First-principles data

Within ωB97X-D3(BJ), the gas-phase protolysis Ni(CH2CHCH2)Cp + HBr → NiCpBr + CH3CHCH2 is found to have a Ni–Br internuclear separation for the new bond in the first-listed product of 2.23 Å, a Mayer bond order of the new Ni-Br bond in the first product of 1.03, a Ni Hirshfeld charge (first product) of 0.23 e, a d(H–C) of the new bond in the second product of 1.10 Å and a Mayer bond order of the new H-C bond in the second product of 0.96.